Formula  Space group  Case  Theory  Result
ZnH2Se2O8  P21/c  electrons  HSE06+SOC  thermoelectric power (TEP) at 900 K with doping of 1e+18 per cubic centimetre -554 uV/K; thermoelectric power (TEP) at 900 K with doping of 1e+19 per cubic centimetre -357 uV/K; thermoelectric power (TEP) at 900 K with doping of 1e+20 per cubic centimetre -172 uV/K
TaVO5  P4/n  holes  HSE06+SOC  thermoelectric power (TEP) at 300 K with doping of 1e+18 per cubic centimetre 737 uV/K; thermoelectric power (TEP) at 300 K with doping of 1e+19 per cubic centimetre 539 uV/K; thermoelectric power (TEP) at 300 K with doping of 1e+20 per cubic centimetre 340 uV/K; thermoelectric power (TEP) at 300 K with doping of 1e+21 per cubic centimetre 145 uV/K
ordered MgSe0.8S0.2  #71  -  r2SCAN meta-GGA  calculated bandgap energy 2.50 eV
Li3AlH6  #148  hole carriers  HSE06+SOC  thermoelectric power (TEP) at 300 K with doping of 1e+18 per cubic centimetre 661 uV/K; thermoelectric power (TEP) at 300 K with doping of 1e+19 per cubic centimetre 463 uV/K; thermoelectric power (TEP) at 300 K with doping of 1e+20 per cubic centimetre 267 uV/K; thermoelectric power (TEP) at 300 K with doping of 1e+21 per cubic centimetre 95 uV/K
ErCl3  #12  hole carriers  r2SCAN+SOC  maximum power factor divided by relaxation time at 300 K 8.4 ×10¹⁰ W/(m K² s); maximum power factor divided by relaxation time at 600 K 15 ×10¹⁰ W/(m K² s); maximum power factor divided by relaxation time at 900 K 19 ×10¹⁰ W/(m K² s)
SbOF3  P212121  -  r2SCAN meta-GGA  constant-volume specific heat (Cv, 298 K) 0.502 kJ/(kg K)
SrHCl  P4/nmm  electrons  r2SCAN+SOC  thermoelectric power (TEP) at 600 K with doping of 1e+18 per cubic centimetre -509 uV/K; thermoelectric power (TEP) at 600 K with doping of 1e+19 per cubic centimetre -313 uV/K; thermoelectric power (TEP) at 600 K with doping of 1e+20 per cubic centimetre -135 uV/K
CuScOS  R-3m  at 300 K  r2SCAN meta-GGA  phonon thermal conductivity along the a axis 2.9 W m⁻¹ K⁻¹; lattice thermal conductivity along [010] 2.9 W m⁻¹ K⁻¹; c-axis lattice thermal conductivity 2.4 W m⁻¹ K⁻¹